Computed values

| Compound | Symmetry | Case | Theory | Result | measured |
|---|---|---|---|---|---|
| CdBeSeTe | P3m1 | - | GGA-PBE | frequency of the lowest Γ-point optical mode (negative values denote imaginary frequencies) 49.48 cm^-1 | - |
| ScBi2RuO6 | R3 | - | SevenNet-l3i5 (machine-learned potential) | frequency of the lowest Γ-point optical mode (negative values denote imaginary frequencies) 75.45 cm^-1 | - |
| GaAl2N3 | I-4m2 | - | GGA-PBEsol | frequency of the lowest Γ-point optical mode (negative values denote imaginary frequencies) 211.3 cm^-1 | - |
| B2 RbCl | - | biaxially strained by -1.2% in the (110) plane | GGA-PBEsol | frequency of the lowest Γ-point optical mode (negative values denote imaginary frequencies) 99.41 cm^-1; mean high-frequency relative permittivity 2.774; orientationally averaged refractive index in the long-wavelength limit 1.665 | unstrained RbCl (NaCl type, Fm-3m): refractive index 1.494 (at 589 nm, 291 K); unstrained RbCl (phase not stated): electronic permittivity 2.19 (4 K) |